- Ti2CSi [Pmc21], (010) surface, 9.4 Å film: RPBE density of states within about 0.2 eV of the Fermi energy 0.623 states/eV per atom
- Al1 N3 Sc2 [P-3m1], (10-10)-oriented surface, 10.8 Å film: DFT-PBEsol ionisation energy 4.01 eV